PBEsol on HSE06 geometries gives the Fᵢ-Hᵢ associate in monoclinic ZrO₂ (P2₁/c, no. 14) (charge -1, spin 1/2, about C1 symmetry, nucleus: Zr with 7 O at 2.05 to 2.28 Å, 5.74 Å from the atom with the most spin) (remark: not checked against measurements; this charge is never the stable one) a C_Q(⁹¹Zr) of -22.4 MHz.
PBEsol on HSE06 geometries gives a vacancy of Zr in HfZrO4 (Pc) (polar orthorhombic phase, Hf and Zr in alternate (001) planes, charge -3, spin 1/2, about C1 symmetry, nucleus: Zr with 7 O at 2.01 to 2.28 Å, 2.13 Å from the atom with the most spin) (remark: this charge is never the stable one) a C_Q(⁹¹Zr) of 29.9 MHz and a spin-up minus spin-down electron count in the atom's Voronoi cell of -0.011 electrons.